Computed values

Q: What does r2SCAN ΔSCF on r2SCAN+rVV10 geometries give for a Hf atom (in Cl3Hf; bonded to 3 Cl, and to 2 O of the surface) of the adsorbed product of the step HfCl4 → HfCl3* + Cl* on clean monoclinic HfO₂(-111) surface (0.76 nm⁻² coverage) (remark: not checked against measurements; the product may have lower forms; less sure for a transition metal in a compound)?
A: The Hf 4f7/2 binding energy shift relative to Hf bonded to 4 Cl in gas-phase HfCl₄ is -2.04 eV, the Hf 4f7/2 initial-state shift vs. Hf bound to 4 Cl in HfCl₄(g) is -0.84 eV and the screening contribution to the Hf 4f7/2 binding energy shift with respect to Hf bound to 4 Cl atoms in gaseous HfCl₄ is -1.20 eV.

Task: estimate the r2SCAN ΔSCF on r2SCAN+rVV10 geometries result for a Hf atom (in Cl3HfOZn; bonded to O and 3 Cl) of the adsorbed product of the step Zn-O-H* + HfCl4 → Zn-O-HfCl3* + HCl (earlier: ZnMe2 binds at O-H and loses Me as CH4, then H2O replaces the grafted group's Me with OH, releasing CH4) on α-cristobalite SiO2(101) with 4.9 single silanols per nm² (coverage 0.61 per nm²) (remark: not checked against measurements; the product may have lower forms; less sure for a transition metal in a compound).
Answer: Hf 4f7/2 binding energy shift relative to Hf bonded to 4 Cl in gas-phase HfCl₄ -1.47 eV, Hf 4f7/2 initial-state shift vs. Hf bound to 4 Cl in HfCl₄(g) -0.94 eV and screening contribution to the Hf 4f7/2 binding energy shift with respect to Hf bound to 4 Cl atoms in gaseous HfCl₄ -0.53 eV

Task: estimate the PBEsol ΔSCF on r2SCAN+rVV10 geometries result for a Hf atom (bonded to 4 N, and to O of the surface) of intact adsorbed Hf(NMe2)4 on (2×2)-O/Ru(0001) (0.25 ML, hcp hollow) (0.99 nm⁻² coverage) (remark: not checked against measurements; less sure for a transition metal in a compound).
Answer: core-level Hf 4f7/2 binding-energy shift (relative to Hf bonded to 4 N in gaseous Hf(NMe2)4, after adding the adsorbate-free surface's work function) 0.41 eV

Q: What does PBEsol ΔSCF on r2SCAN+rVV10 geometries give for a Hf atom (in C6H18HfN3; bonded to 3 N, and to 3 O of the surface) of the adsorbed product of the step O-H* + Hf(NMe2)4 → O-Hf(NMe2)3* + HNMe2 on hydroxylated (111)-oriented MgO slab with 13.1 bridged OH groups per nm² (1.09 nm⁻² coverage) (remark: not checked against measurements; the product may have lower forms; less sure for a transition metal in a compound)?
A: The Hf 4f7/2 chemical shift ΔE_B relative to Hf with 4 N nearest neighbours in Hf(NMe2)4 vapour is -2.10 eV.

Q: What does PBEsol ΔSCF on r2SCAN+rVV10 geometries give for a Hf atom (in C10H9ClHf; bonded to 10 C and Cl, and to 3 W of the surface) of reacted HfCp2Cl2 (split into C10H9ClHf (on W), H (on W) and Cl (on W)) on clean W(110) surface (0.88 nm⁻² coverage) (remark: not checked against measurements; other products may be lower; less sure for a transition metal in a compound)?
A: The core-level Hf 4f7/2 binding-energy shift (relative to Hf bonded to 2 Cl and 10 C in gaseous HfCp2Cl2, after adding the adsorbate-free surface's work function) is -1.72 eV.

Task: estimate the PBEsol ΔSCF on r2SCAN+rVV10 geometries result for a Hf atom (bonded to 4 Cl, and to 2 F of the surface) of intact adsorbed HfCl4 on AlN(10-10), with one F on each top Al and one H on each top N (1.08 nm⁻² coverage) (remark: not checked against measurements; less sure for a transition metal in a compound).
Answer: Hf 4f7/2 binding energy shift relative to Hf bonded to 4 Cl in gas-phase HfCl₄ -1.23 eV

Task: estimate the PBEsol ΔSCF on r2SCAN+rVV10 geometries result for a Hf atom (in C6H18HfN3; bonded to 3 N, and to N of the surface) of the adsorbed product of the step Hf(NMe2)4 → Hf(NMe2)3* + NMe2* on bare TiN(100) (coverage 0.86 per nm²) (remark: not checked against measurements; the program warned about the relaxation's electronic state; the product may have lower forms; less sure for a transition metal in a compound).
Answer: core-level Hf 4f7/2 binding-energy shift (relative to Hf bonded to 4 N in gaseous Hf(NMe2)4, after adding the adsorbate-free surface's work function) -1.74 eV